We ran r2SCAN+rVV10 on orthorhombic Pca2₁ Hf0.5Zr0.5O2 (lattice-matched to the polar phase's (111) plane under -2% biaxial strain, own minimum-energy orientation, cation disorder from a single Hf16Zr16O64 SQS) and found that its effective coordination number (ECN) of Hf is 6.8, its d_mean(Hf), bond length is 2.119 Å, its effective coordination number (ECN) of Zr is 6.8, its d_mean(Zr), bond length is 2.131 Å, its effective coordination number (ECN) of O is 3.4 and its d_mean(O), bond length is 2.123 Å.
When polar orthorhombic (Pca21) HfO2 (clamped to the polar phase's (011) plane at +2% biaxial strain, in its own lowest orientation) is calculated with r2SCAN+rVV10, the effective coordination number (ECN) of Hf is 6.7, the d_mean(Hf), bond length is 2.141 Å, the effective coordination number (ECN) of O is 3.4 and the d_mean(O), bond length is 2.141 Å.
When nitrogen-substituted HfO2 in the antipolar orthorhombic Pbca structure (9.38% of anion sites substituted, compensating vacancies on 4.69% of oxygen sites) (σ = 0, Hf32O55N6 supercell) is calculated with r2SCAN+rVV10, the effective coordination number (ECN) of Hf is 6.6, the d_mean(Hf), bond length is 2.137 Å, the effective coordination number (ECN) of O is 3.5, the d_mean(O), bond length is 2.133 Å, the effective coordination number (ECN) of N is 3.8 and the d_mean(N), bond length is 2.168 Å.